First-principles data

orthorhombic NiGe was studied in derived from our DFT code (r²SCAN) and from the RPA on formation and cohesion (on r²SCAN's orbitals), where its RPA correction to the DFT formation energy equals 0.023 eV per atom. Sr₂CuGaO₃S (space group P4/nmm, #129) was studied in derived from our DFT code (r²SCAN) and from the RPA on formation and cohesion (on r²SCAN's orbitals), where its RPA correction to the DFT formation energy equals -0.049 eV per atom. Hf₄AlC₃ (space group P6₃/mmc, #194) was studied in derived from our DFT code (r²SCAN) and from the RPA on formation and cohesion (on r²SCAN's orbitals), where its RPA correction to the DFT formation energy equals 0.026 eV per atom. Within derived from VASP (r²SCAN) and from the RPA on formation and cohesion (on r²SCAN's orbitals), Ru₄Pt₃ (space group R3̄m, #166) is found to have a RPA correction to the DFT formation energy of -0.02 eV per atom.